DFT results

## BaH$_{4}$O$_{3}$ (Pmc2$_{1}$), neutral vacant H site (site 3 of 3), 32-atom host supercell
DFT-LDA results
total spin moment m$_{s}$ of the cell: 1 μB
highest spin moment of any atom: 0.495 μB

## Ti$_{2}$Se$_{3}$ (10$\bar{1}$1) surface (R$\bar{3}$c), 5.2 Å thick
DFT (PBEsol) results
surface energy per unit area: 0.59 J/m2

## Au$_{4}$Mg$_{2}$SiGeS$_{6}$Se$_{2}$ (Cm)
HSE06 hybrid DFT results
crystal density: 5.857 g/cm^3
⟨d$_{NN}$⟩: 2.279 Å
lattice parameter a: 11.58 Å
cell parameter along the b axis: 7.886 Å
c-axis lattice parameter: 7.992 Å
lattice parameter β (conventional cell): 90.65 °

## Mn$_{3}$Ir$_{5}$ (Cmmm), Cu at the Mn position (next to 10 Ir and 2 Mn), 1 out of 12
r2SCAN meta-GGA results
density of states within about 0.4 eV of the Fermi energy: 0.909 states/eV per atom
spin polarization P close to the Fermi level: 42.92 %
total spin moment m$_{s}$ of the cell: 33.67 μB
highest spin moment of any atom: 3.662 μB